DFT results

With r2SCAN with HSE06 band edges, we obtain for a La vacancy in Bi2La4O9 in P1 (Wyckoff 1a (0.05, 0.68, 0.36), at the chemical potential limit that most favors the defect) (remark: further charges may be stable) a formation energy with Fermi level at valence band top (charge 0) of 1.46 eV, a formation energy with Fermi level at valence band top (charge -1) of 2.90 eV and a formation energy with Fermi level at valence band top (charge -3) of 5.80 eV.
Calculations on a Se antisite on the Te site in ordered CuAlTe1.5Se0.5 in C2 (Wyckoff position 4c at (0.25, 0.74, 0.76), growth conditions giving the defect its lowest formation energy) with r2SCAN+rVV10 with HSE06 band edges yield a formation energy with Fermi level at valence band top (charge 0) of 0.05 eV, a formation energy with Fermi level at valence band top (charge -1) of 2.62 eV and a formation energy with Fermi level at valence band top (charge -2) of 4.29 eV.